Computed values

Compound & Symmetry & System & Theory & Remark & Result & experiment \\
\hline
tetragonal ZrO$_{2}$(100) slab & - & 9.0 Å film & PBE & doubtful: it includes the strain energy of another functional's geometry & surface energy 1.33 J/m2 & ZrO2 (tetragonal, P42/nmc): mean surface energy 0.9 J/m² (nanostructure, surface enthalpy, nanocrystalline samples, area from XRD crystallite size, oxide melt solution calorimetry) \\
SiO$_{2}$ & - & (010) thin film, about 9 Å thick, with S for the outermost O & HSE06 & - & electron affinity 4.55 eV & - \\
VTaC$_{2}$ & R$\bar{3}$m & - & PBEsol & - & formation energy -0.58 eV/atom & - \\
ZrTe$_{5}$ & Cmcm & 2D slab, 2 layers & rev-vdW-DF2 & - & work function 4.62 eV & - \\
Ti$_{2}$SrBaO$_{6}$ & R3m & - & rigid-ion Morse (force field) & doubtful & volume 12.5 Å³/atom & - \\
Pt$_{6}$SiGe$_{3}$ & C2/m & - & MACE-MPA-0 (machine-learned potential) & - & bulk modulus 182 GPa & - \\
Al$_{2}$CuIr & Cmme & - & r²SCAN+SOC & - & calculated band gap 0.00 eV & - \\
Nb$_{4}$CNS$_{2}$(11$\bar{2}$0) slab & P$\bar{3}$m1 & 6.6 Å film & PBE & - & density of states within about 0.2 eV of the Fermi level 0.612 states/eV per atom & - \\
AlB$_{2}$N$_{3}$(010) slab & Cm & 7.9 Å film & LDA & - & calculated band gap 2.53 eV & - \\
B20 NiSi & P213 & Al substituting for Ni, 25% Al & r2SCAN & - & density of states within about 0.4 eV of the Fermi level 0.372 states/eV per atom & - \\
chalcopyrite CuGaSe2 & I-42d & - & PBEsol & - & lattice constant a 5.591 Å; lattice constant c 11.11 Å & a = 5.61 Å (298 K) \\
TiZrSrBaO$_{6}$ & F$\bar{4}$3m & - & HSE06+D3(BJ) & doubtful: it includes the strain energy of another functional's geometry & energy of mixing from Ba2ZrTiO6 and Sr2ZrTiO6 in the Fm-3m structure 4.517 meV/atom & - \\
Sn$_{2}$Cd$_{2}$GeO$_{8}$ & P$\bar{1}$ & vanadium incorporated on the Sn sublattice, 1 in 4 & r2SCAN & - & calculated widest gap near the Fermi level 0.863 eV; calculated gap between filled and empty levels 0.716 eV & - \\
NbTaC$_{2}$(110) slab & P4/mmm & 8.9 Å film & PBEsol & - & density of states within about 0.2 eV of the Fermi level 0.423 states/eV per atom & - \\
Pd$_{6}$GeSi$_{2}$ & P3 & neutral point defect V$_{\mathrm{Si}}$ (site 1 of 2), 27-atom cell & PBE & - & density of states within about 0.4 eV of the Fermi level 0.358 states/eV per atom & - \\
NiPtSi & F$\bar{4}$3m & - & PBEsol & - & lowest optical phonon at the zone centre (negative if imaginary) 209.0 cm⁻¹ & - \\
4H-SiC(10$\bar{1}$0) slab & - & 5.4 Å film, hydrogen-capped & r2SCAN & - & ionization energy 5.29 eV & - \\
SrMgO4 & P21/c & - & PBEsol & doubtful & mean electron effective mass 1.17 m_e & - \\
rutile TiO$_{2}$(100) slab & - & 9.2 Å film & PBEsol & - & electron affinity 5.24 eV & TiO2 (rutile, P42/mnm): electron affinity 4 eV (single crystal, vacuum-reduced n-type, derived using Au work function 4.9 eV, Au Schottky barrier height) \\
KCl & Immm & neutral point defect V$_{\mathrm{K}}$, under -1% of biaxial strain in the (110) plane, 32-atom cell & PBEsol & - & mean outward shift of the defect site's first shell of neighbours 0.115 Å; largest shift of a host atom 0.125 Å & - \\
TaTe$_{4}$ & - & (110) thin film, about 9 Å thick, with Se for the outermost Te & MS2 & - & work function 4.21 eV & - \\
WN(10$\bar{1}$0) slab & P6$_{3}$mc & 5.0 Å film & r²SCAN+SOC & - & work function 4.96 eV & WN (phase not stated): work function 5 eV \\
vacancy-ordered double perovskite SnCs$_{2}$Cl$_{6}$ & - & neutral point defect H$_{\mathrm{i}}$, 36-atom cell & PBEsol & doubtful: the moment doesn't fit the electron count, so bands are partly filled on this k-mesh & net spin moment of the cell 0.750 μB; largest spin moment on one atom 0.232 μB & - \\
Ca$_{2}$NH & P$\bar{3}$m1 & point defect Si$_{\mathrm{N}}$, 1 in 9 & PBE & - & calculated widest gap near the Fermi level 0.630 eV; calculated gap between filled and empty levels 0.000 eV & - \\
Ga$_{4}$N$_{3}$P & P3m1 & point defect Si$_{\mathrm{P}}$, 1 in 4 & PBE & doubtful & density of states within about 0.4 eV of the Fermi level 0.078 states/eV per atom & - \\
SnSi4C5 & P3m1 & - & PBE0@PBE & - & calculated widest gap near the Fermi level 2.496 eV; calculated gap between filled and empty levels 2.496 eV & - \\
MoW$_{2}$S$_{3}$Se$_{3}$ & Cm & - & vdW-DF-cx & - & calculated band gap 0.83 eV & - \\
AlInSc$_{2}$N$_{4}$ & C2/m & - & PBE & - & lowest optical phonon at the zone centre (negative if imaginary) 143.2 cm⁻¹; mean electronic relative permittivity 8.455; long-wavelength refractive index (mean over directions) 2.908 & - \\
Ga$_{2}$SeS & - & neutral point defect Se$_{\mathrm{Ga}}$ (next to 1 Ga, 1 S and 2 Se) in a sheet, 36-atom cell & PBE & doubtful & electron affinity 5.40 eV & - \\
rock-salt ZnO(110) slab & Fm$\bar{3}$m & 10.7 Å film & PBEsol & - & work function 5.20 eV & ZnO (P63mc): work function 4.3 eV (approximate, electron transport layer) \\
HgMgSeTe & R3m & - & PBE0@PBE & - & calculated band gap 1.52 eV & - \\
zinc-blende InSb & - & neutral point defect Sb$_{\mathrm{In}}$, 32-atom cell & r2SCAN & - & mean outward shift of the defect site's first shell of neighbours 0.130 Å; largest shift of a host atom 0.130 Å & - \\